Task: estimate the r2SCAN result for Al₃Ga₂InP₆ (Pm).
Answer: P-site bond length averaged over the 4 nearest neighbours 2.400 Å

Q: What does r2SCAN give for Bi₄IO₄P (C2/m)?
A: The P-site bond length averaged over the 4 nearest neighbours is 2.888 Å.

Task: estimate the PBEsol result for ordered In₀.₅Ga₀.₅P₀.₅Sb₀.₅ (Pm).
Answer: P-site bond length averaged over the 4 nearest neighbours 2.507 Å

Q: What does PBEsol give for ordered Ga₀.₅Al₀.₅P₀.₈₇₅Sb₀.₁₂₅ (Pm)?
A: The P-site bond length averaged over the 4 nearest neighbours is 2.379 Å.

Task: estimate the PBEsol result for AlGa₃In₂P₆ (Cm).
Answer: P-site bond length averaged over the 4 nearest neighbours 2.422 Å

Q: What does PBE give for In2GaP3 (Cm)?
A: The P-site bond length averaged over the 4 nearest neighbours is 2.517 Å.

Task: estimate the r2SCAN result for Al₂AsInP₂ (Cm).
Answer: P-site bond length averaged over the 4 nearest neighbours 2.441 Å

Q: What does PBEsol give for Ga₂In₃P₆Sc (Cm)?
A: The P-site bond length averaged over the 4 nearest neighbours is 2.486 Å.

Q: What does PBEsol give for In2Ga2P3Sb (Pm)?
A: The P-site bond length averaged over the 4 nearest neighbours is 2.463 Å.

Q: What does PBE give for GaIn₅P₆ (Pm)?
A: The P-site bond length averaged over the 4 nearest neighbours is 2.547 Å.

Q: What does PBE give for Ga4P3F3 (C2)?
A: The P-site bond length averaged over the 4 nearest neighbours is 2.395 Å.

Q: What does r2SCAN give for ordered In₀.₇₅Al₀.₂₅P (Pm)?
A: The P-site bond length averaged over the 4 nearest neighbours is 2.509 Å.